First-principles data

Compound, Method, Shortest distance across [Å], Interface dipole [eV]
Cmcm BaPd(010) grown on F-43m TaRuSb(110), r2SCAN+rVV10, 2.58, -2.08
Fm-3m Fe3Si(111) grown on R-3c Al2O3(0001), r2SCAN+rVV10, 2.11, 1.11